formula, space group, case, method, formation energy [eV]
Ba3GeTe5, "I4/mcm, no. 140", "neutral vacancy on the germanium sublattice (VGe), Ge-rich", r²SCAN+rVV10, 1.4